We ran HISS on the In_Pb defect (site 2 of 2) in Cs3RbCd2Pb2 (Pm, no. 6) (1/8 substitution) and found that its net spin moment of the cell is 1 μB and its largest spin moment on one atom is 0.148 μB.
We ran DFT (PBEsol) on Co substituting for Pt in Pt2Pd (I4/mmm) (1 in 18) (remark: doubtful) and found that its net spin moment of the cell is 4.238 μB.
When the Pb_Al defect (site 3 of 4) in GaAlP2 (P3m1, no. 156) (1/16 substitution) is calculated with r2SCAN meta-GGA (remark: doubtful: the moment doesn't fit the electron count, so bands are partly filled on this k-mesh), the net spin moment of the cell is 0.556 μB and the largest spin moment on one atom is 0.069 μB.
We ran DFT (PBEsol) on the Ge_i⁰ defect in RbGeVCl6 (P312, no. 149) (27-atom supercell) and found that its net spin moment of the cell is 8 μB and its largest spin moment on one atom is 2.252 μB.